First-principles data

- MnPtS2 (P-3m1): LDA (remark: not the ground state) formation energy -0.29 eV per atom
- MnCoB8 (P2/m): vdW-DF-cx (remark: doubtful: it includes the strain energy of another functional's geometry) formation energy -0.23 eV per atom
- Sn2GePb (P3m1), -1% strain applied along the [0001] axis: PBEsol a-axis length 4.507 Å, c-axis length 7.427 Å, density ρ 6.574 g cm⁻³, ⟨dNN⟩ 2.743 Å, smallest first-neighbour distance of lead 2.718 Å, distance from lead to the furthest atom in its first coordination sphere 2.829 Å
- AgCdInSb2 (Cmc2_1), ε_biax = -1% in the (001) plane: PET-MAD-S 1.6 (machine-learned potential) average volume per atom 26.5 Å³/atom